Computed values

short-circuited Mo(110)/Pca2_1-Hf0.5Zr0.5O2(001)/Mo(110) heterostructure, 8 cation planes thick, ordered alloy, bcc Mo strained to fit the film, abrupt single-domain model, polarization counted from cubic fluorite, with 1/6 O removed for each outermost cation at its top interface by LDA on r²SCAN+rVV10 geometries (remark: not checked against measurements; such voltages were far off in lab checks, mostly with the wrong sign) → (φ_n^top − φ_n^bottom)/e at zero displacement field 0.06 V